[r²SCAN+rVV10] amorphous HfO2 with 6.7 OH per 100 Å² of surface, HfCl4 adsorbed on a full inhibitor layer of isopropanol (bound by iPrOH + OH* → C3H7O* + H2O; 5.0 per nm²), simulation cell cross-section 1.19 nm² (remark: not checked against measurements; one patch of a glass that a learned potential made): energy change on adsorption of the intact molecule (negative if bound) = -0.45 eV